{"compound": "ordered Hf₀.₂₅Ti₀.₇₅N", "space_group": "Pm3̄m", "method": "DFT (r2SCAN)", "incompressibility [GPa]": 287}
{"compound": "Pt₄Si (platinum silicide)", "space_group": "Cmmm", "system": "(010) face", "method": "DFT (r2SCAN)", "vacuum work function [eV]": 5.6}
{"compound": "SnGa₂MgLi₄O₈", "space_group": "P4₃", "method": "DFT (r2SCAN)", "incompressibility [GPa]": 132}
{"compound": "ordered V₃Ge₀.₅Si₀.₅", "space_group": "Pm3̄", "system": "(221) face", "method": "DFT (r2SCAN)", "surface formation energy [J/m^2]": 2.5}
{"compound": "CsIrS₂O₈", "space_group": "P1̄", "method": "hybrid DFT (HSE06)", "calculated bandgap [eV]": 4.1}
{"compound": "TaWCoBi", "space_group": "Cmcm", "method": "DFT (r2SCAN)", "D_calc [g/cc]": 13.69, "cohesive energy Ec [eV/atom]": 5.73, "total density of states (TDOS) at EF [per eV per atom]": 0.318}
{"compound": "LiAlN (lithium aluminum nitride)", "space_group": "P3̄m1", "method": "DFT (r2SCAN)", "D_calc [g/cc]": 2.58, "E_compound − E_competing phases [meV per atom]": 203, "cohesive energy Ec [eV/atom]": 4.20}
{"compound": "Zr₂MgTbNaB₅", "space_group": "P3̄", "method": "r²SCAN+rVV10", "remark": "4f moments left out", "net spin moment [μB/atom]": 0.0}